Q: What does DD-PBE0 give for YLuO3 [Pnma, No. 62]?
A: The calculated band gap is 6.73 eV.

Q: What does mBEEF give for kesterite Cu2ZnSnSe4 [I-4, No. 82]?
A: The energy of formation is -0.40 eV per atom.
In experiments on it, the formation enthalpy is -391.91 kJ/mol, or -0.50773 eV/atom (298 K, calorimetry from elements).